Computed values

Compound, Space group, Theory, Remark, Magnetic moment [μB/atom]
rhombohedral AlCa2AsO6, R-3, r2SCAN meta-GGA, -, 0.00
hexagonal Tc4MoN3, P-6m2, r2SCAN meta-GGA, -, 0.00
triclinic Mn7Br13, P1, r2SCAN+U+rVV10, -, 1.20
orthorhombic YLaF6, Pmn2_1, r2SCAN meta-GGA, -, 0.00
orthorhombic Ta2HfCAs, Cmcm, r2SCAN meta-GGA, -, 0.00
monoclinic silver antimony disulfide, C2/c, r2SCAN+rVV10, -, 0.00
cubic CrNaK2Cl6, Fm-3m, r2SCAN+U+rVV10, -, 0.00
hexagonal HgRbCl3, P6_3/mmc, r2SCAN+rVV10, -, 0.00
tetragonal MnThH3, P4/mmm, r2SCAN meta-GGA, -, 0.00
monoclinic gold(V) fluoride (AuF5), C2/c, r2SCAN+rVV10, the magnetic order is undecided, 0.09
orthorhombic AlNaS2, Pmc2_1, HSEsol, -, 0.00
orthorhombic FeNaC2, Amm2, r2SCAN meta-GGA, -, 0.75
orthorhombic SiCH5Cl, Cmc2_1, r2SCAN+D4, -, 0.00
triclinic Si7O2N7H3, P1, r2SCAN meta-GGA, -, 0.00
hexagonal Os2Co3Si, P6_3/mmc, r2SCAN meta-GGA, -, 0.00
rhombohedral Y2TlCl7, R3, HSE06 hybrid DFT, -, 0.00
LaMn, Pm-3m, r2SCAN meta-GGA, -, 1.95
triclinic ReKI6, P-1, r2SCAN+rVV10, the magnetic order is undecided, 0.25
tetragonal ZnK2Cl2F2, I4/mmm, r2SCAN meta-GGA, -, 0.00
LaPtB, P213, r2SCAN meta-GGA, -, 0.00
orthorhombic Bi3La3Cs2F20, Fmm2, HSE06 hybrid DFT, -, 0.00
monoclinic Fe2Ca2NaO5, C2, r2SCAN+U, -, 0.00
rhombohedral BiAgP2Se6, R-3, r2SCAN+rVV10, -, 0.00
trigonal Be3CuCo2, P-3m1, r2SCAN meta-GGA, -, 0.00